Ge3InGaTe6 in R3m, #160 / LDA / D(E) averaged from about 0.4 eV below to about 0.4 eV above E_F 0.308 states/eV per atom
Ru2PtAl3 in Cmmm, at 1.5 GPa / HSE / volume per atom 13.3 Å^3/atom
ordered TiPtPdIn0.5Al0.5 in P-4m2, #115 / MACE-MPA-0 (machine-learned potential) (remark: doubtful: it relaxed to a cell whose proportions differ from the given one's by over 8%) / C44 75.66 GPa / Poisson's ratio ν_H in the Hill approximation 0.372 / longitudinal sound speed in the polycrystalline material 4.344 km/s / aggregate shear-wave velocity V_S 1.958 km/s / elastic-constant Debye temperature T_D 261.1 K
PbSnSSe in P2/m, #10, biaxial ε_∥ = +0.8%, (010) plane / r²SCAN (remark: without LO-TO splitting) / highest Γ-point phonon frequency 203 cm⁻¹